compound	symmetry	case	method	remark	result
Na2TlSbO4	I-42m	-	DSH	-	theoretical lowest direct band-gap energy E_dir 5.039 eV
Cu₂HfS₄Zn	Pmn2₁	-	DFT-r2SCAN	-	volume per atom 19.7 Å³ per atom
Al₃NiPt₂	P4̄m2	at 4 GPa	DFT-r2SCAN	-	volume per atom 16.0 Å³ per atom
LuNaTe₂	P6₃/mmc	-	BEEF-vdW	without LO-TO splitting	highest-frequency Γ mode without LO–TO splitting 226 cm^-1